HSE06 gives the cubic HfCrRuAl(110) surface in F-43m (15.4-Å-thick slab) a net spin moment of 0.75 Bohr magnetons per atom.